Computed values

Q: What does PBE0-D3(BJ) give for gaseous MgCp(SiMe3)?
A: The Mg-C bond length (central atom to ligand) is 2.331 Å, the Mg-Si bond length (central atom to ligand) is 2.581 Å, the intrinsic atomic orbital charge on the central Mg is 1.35 e and the atoms-in-molecules (AIM) charge of the central Mg atom is 1.50 e.

Q: What does ωB97X-D3(BJ) give for gaseous MgEtCl⁺ (doublet, cation of: chloro(ethyl)magnesium)?
A: The distance between the central Mg atom and a coordinating C atom is 2.272 Å, the r(Mg-Cl) is 2.122 Å and the θ(C–Mg–Cl) is 174 deg.